| Compound | Symmetry | Case | Theory | Result |
|---|---|---|---|---|
| PtPb2 | Fm-3m | on the lattice of PtIn2 | DFT-PBEsol | lowest q = 0 optical phonon frequency ν_opt (minus sign if imaginary) 130.2 cm⁻¹ |
| Ga2B4N3P3 | C222, orthorhombic | - | DFT-r2SCAN | reciprocal of the direction-averaged inverse hole effective mass 0.468 m₀; isotropic shear modulus μ (Hill approximation) 130.1 GPa; isotropic Young's modulus in the Voigt–Reuss–Hill (VRH) scheme 317.7 GPa; VRH Poisson's ratio 0.221; empirical-model Hv 19.64 GPa |